Calculated properties

Ba2InO4 in I4/mmm, No. 139 by DFT (PBEsol) → theoretical bandgap energy 0.00 eV
CaY3Al8 in R3m, No. 160, ε_biax = -1% in the (0001) plane by DFT (r2SCAN) → electronic DOS in a window of about ±0.4 eV centered on the Fermi energy 0.497 states/eV per atom, E_strained − E_unstrained 2.202 meV atom⁻¹, average in-plane stress (tensile positive) -1.741 GPa
high tridymite (silica), shear strain of +3.6% between the [1-100] and [0001] directions by DFT (PBEsol) (remark: doubtful) → directionally averaged hole effective mass (harmonic mean) 1.459 m₀
Fe2CoPd in I4/mmm, No. 139 by DFT (r2SCAN) → magnetic moment per atom 1.94 μB/atom
Ba2PbWO6 in C2/m by DFT-LDA (remark: doubtful: it includes the strain energy of another functional's geometry) → E_f -2.65 eV atom⁻¹
Ti3NbAlCo in Amm2, No. 38 by DFT (PBEsol) → electronic DOS in a window of about ±0.4 eV centered on the Fermi energy 1.036 states/eV per atom, spin polarization around the Fermi energy 0.69 %, maximum local spin moment 0.706 Bohr magnetons
magnesium germanium phosphide in I-42d, No. 122, 3 GPa by DFT (PBEsol) → volume per atom 21.1 Å³ per atom
Y2Pd2O5 in P42/m, No. 84 by optB88-vdW (remark: doubtful: it includes the strain energy of another functional's geometry) → E_f -2.58 eV atom⁻¹
Ba2CPNIBr in Pm by DFT (PBEsol) → electron effective mass 1.51 m₀
Hf3Si4C2Ge5 in R3m, No. 160 by DFT (r2SCAN) → electronic DOS in a window of about ±0.4 eV centered on the Fermi energy 0.417 states/eV per atom
Ti2NbNi3 in Amm2, No. 38 by PET-OMat-S (machine-learned potential) (remark: without LO-TO splitting) → highest optical phonon frequency at Γ 294 cm⁻¹
As4SO7 in P-1, No. 2 by HSE06+D3 → theoretical bandgap energy 4.31 eV